We ran PBEsol on rhombohedral Ca$_2$AgO$_6$I [R3, No. 146] (+4.5% [1$\bar{1}$00] uniaxial strain, lateral dimensions fixed) (remark: without LO-TO splitting) and found that its highest-frequency Γ mode without LO–TO splitting is 645 1/cm.
When cubic V$_6$PtCd [Pm$\bar{3}$, No. 200] (cell parameters taken from V$_6$PtIn) is calculated with PBEsol (remark: doubtful: the average over energy may be far from the value at the Fermi level itself, and can even change the other way), the near-Fermi-level density of states (DOS, window half-width ≈ 0.2 eV) is 1.408 states/eV per atom.